Computed values

HSE06 hybrid DFT run on C13H9F2NO (space group P-1) finished: theoretical band-gap energy = 4.1 eV